Calculated properties

| crystal | symmetry | functional | result |
|---|---|---|---|
| MgPd2Ga | Fm-3m | DFT (r2SCAN) | shear modulus 35 GPa; Young's modulus 97 GPa |
| Hf2GeAs | P63/mmc | DFT (r2SCAN) | volume 20.1 Å³ per atom |
| Th5N4H8 | R-3m | DFT (r2SCAN) | formation energy -1.16 eV per atom |
| VMg2S3 | P-3m1 | hybrid DFT (HSE06) | calculated band gap 2.74 eV |